DFT results

Q: What does DD-r²SCANH with spin-orbit coupling give for LaOScSe2 in P21/m?
A: The excess of the least direct gap over the band gap by DD-r2SCANH is 0.00 eV.

Q: What does DD-r²SCANH give for Na2Si3O7·H2O in P21/c?
A: The excess of the least direct gap over the band gap by DD-r2SCANH is 0.03 eV.

Q: What does DD-r²SCANH with spin-orbit coupling give for Li3TaO4 in P63mc?
A: The excess of the least direct gap over the band gap by DD-r2SCANH is 0.08 eV.

Q: What does DD-r²SCANH with spin-orbit coupling give for MgO6Pb2Te in C2/m?
A: The excess of the least direct gap over the band gap by DD-r2SCANH is 0.01 eV.

Q: What does DD-r²SCANH with spin-orbit coupling give for RbScSiO4 in I-4?
A: The excess of the least direct gap over the band gap by DD-r2SCANH is 0.00 eV.

Task: estimate the DD-r²SCANH with spin-orbit coupling result for Na2Se3Sn in Cc.
Answer: excess of the least direct gap over the band gap by DD-r2SCANH 0.00 eV

Q: What does DD-r²SCANH give for KMgP in P4/nmm?
A: The excess of the least direct gap over the band gap by DD-r2SCANH is 0.04 eV.

Task: estimate the DD-r²SCANH with spin-orbit coupling result for KNbO6W in P41.
Answer: excess of the least direct gap over the band gap by DD-r2SCANH 0.01 eV

Q: What does DD-r²SCANH with spin-orbit coupling give for NiP2Rb2 in Cmcm?
A: The excess of the least direct gap over the band gap by DD-r2SCANH is 0.12 eV.

Task: estimate the DD-r²SCANH result for Mg(SO3F)2·4H2O in C2/m.
Answer: excess of the least direct gap over the band gap by DD-r2SCANH 0.08 eV

Task: estimate the DD-r²SCANH with spin-orbit coupling result for Tl4Ba3O5 in R3m.
Answer: excess of the least direct gap over the band gap by DD-r2SCANH 0.03 eV

Q: What does DD-r²SCANH give for B2Be2O5 in Cmc21?
A: The excess of the least direct gap over the band gap by DD-r2SCANH is 0.21 eV.